Simulation summary

With DFT-r2SCAN, we obtain for Sc2InAl2 in #127 an energy of formation of -0.4 eV/atom. Calculations on TiVO3 in #148 with DFT-r2SCAN yield an energy of formation of -3.0 eV/atom. With DFT-r2SCAN, we obtain for Nb5C4 in #12 an energy of formation of -0.7 eV/atom. Calculations on TaNbO2N2 in #12 with DFT-r2SCAN yield an energy of formation of -2.0 eV/atom. With r²SCANh, we obtain for wolframite-type MnMoO4 in #13 an energy of formation of -2.2 eV/atom. In the lab, MnMoO4 (C2/m) shows a formation enthalpy of -284.8 kcal/mol, or -2.058 eV/atom (298 K, solution calorimetry). With DFT-r2SCAN, we obtain for Ca3Al in Pnma an energy of formation of -0.1 eV/atom. With DFT-r2SCAN, we obtain for RbAu4Zn4 in I4/m an energy of formation of -0.3 eV/atom. Calculations on Y3ScO6 in R-3 with DFT-r2SCAN yield an energy of formation of -3.9 eV/atom.